According to PBEsol, In2GaSb2Bi (space group Imm2) (-3% uniaxial strain along [001]) (remark: doubtful) has an E_strained − E_unstrained of 3.231 meV atom⁻¹. According to PET-OMAD-S (machine-learned potential), GaAlBi2 (space group P3m1) (+3% biaxial strain in the (0001) plane) has an E_strained − E_unstrained of 14.78 meV atom⁻¹ and a ⟨σ∥⟩ (tension positive) of 2.343 GPa. According to MACE-MPA-0 (machine-learned potential), NdLa (space group R-3m) (under biaxial strain of +0.75% in the (0001) plane) has an E_strained − E_unstrained of 0.852 meV atom⁻¹ and a ⟨σ∥⟩ (tension positive) of 0.497 GPa. At the PBE+rVV10L level, zinc-blende SiGe (space group F-43m) (-1.2% biaxial strain in the (110) plane) shows an E_strained − E_unstrained of 3.593 meV atom⁻¹ and a ⟨σ∥⟩ (tension positive) of -2.188 GPa. At the PET-MAD-S 1.6 (machine-learned potential) level, Li2NbBiO6 (space group R-3) (under biaxial strain of -3% in the (11-20) plane) shows an E_strained − E_unstrained of 18.80 meV atom⁻¹ and a ⟨σ∥⟩ (tension positive) of -9.307 GPa. At the LDA level, InAlPSb (space group Pmm2) (-3% uniaxial strain along [001]) shows an E_strained − E_unstrained of 4.163 meV atom⁻¹ and a longitudinal stress in uniaxial tension (+) or compression (−) of -1.622 GPa. According to PBEsol, ordered Ge0.75Si0.25 (space group P3m1) (under biaxial strain of +1.5% in the (0001) plane) has an E_strained − E_unstrained of 5.306 meV atom⁻¹ and a ⟨σ∥⟩ (tension positive) of 2.491 GPa. At the PET-MAD-S 1.6 (machine-learned potential) level, ordered In0.125Ga0.125Al0.75N (space group Pm) (ε = +2.4% along [010], all other strain components zero) shows an E_strained − E_unstrained of 6.804 meV atom⁻¹ and a longitudinal stress in uniaxial tension (+) or compression (−) of 8.074 GPa. At the GFN1-xTB (tight binding) level, ordered Ge0.375Si0.625 (space group Amm2) ((001) in-plane biaxial strain of +4.5%, no out-of-plane cell relaxation) shows an E_strained − E_unstrained of 42.72 meV atom⁻¹ and a ⟨σ∥⟩ (tension positive) of 5.698 GPa. At the PET-MAD-S 1.6 (machine-learned potential) level, NbMoN2 (space group Cm) (-1% biaxial strain in the (001) plane) shows an E_strained − E_unstrained of 4.210 meV atom⁻¹ and a ⟨σ∥⟩ (tension positive) of -6.397 GPa. According to PBEsol, indium mononitride ((11-20) in-plane biaxial strain of -2.25%, no out-of-plane cell relaxation) has an E_strained − E_unstrained of 16.13 meV atom⁻¹ and a ⟨σ∥⟩ (tension positive) of -7.499 GPa. According to SevenNet-0 (machine-learned potential), Fe3Co3Mg2C2 (space group P4mm) (+0.5% axial strain in the [110] direction) has an E_strained − E_unstrained of 0.126 meV atom⁻¹ and a longitudinal stress in uniaxial tension (+) or compression (−) of 0.729 GPa. At the vdW-DF level, HfSSe (space group P3m1) ((0001) in-plane biaxial strain of +1.5%, no out-of-plane cell relaxation) shows an E_strained − E_unstrained of 4.957 meV atom⁻¹ and a ⟨σ∥⟩ (tension positive) of 2.029 GPa. At the MACE-MPA-0+D3(BJ) (machine-learned potential) level, Al6PAs3Sb2 (space group Pmm2) (+1.2% axial strain in the [010] direction) shows an E_strained − E_unstrained of 0.885 meV atom⁻¹ and a longitudinal stress in uniaxial tension (+) or compression (−) of 0.976 GPa. According to PBE, BaSrScNbO6 (space group P4/nmm) (-1.2% axial strain in the [110] direction) has an E_strained − E_unstrained of 1.794 meV atom⁻¹ and a longitudinal stress in uniaxial tension (+) or compression (−) of -3.279 GPa. At the GFN1-xTB (tight binding) level, WMo3S8 (space group Cm) (+2% uniaxial strain along [010], other dimensions held) (remark: doubtful: it relaxed to a cell whose proportions differ from the given one's by over 8%) shows an E_strained − E_unstrained of 3.489 meV atom⁻¹ and a longitudinal stress in uniaxial tension (+) or compression (−) of 3.107 GPa.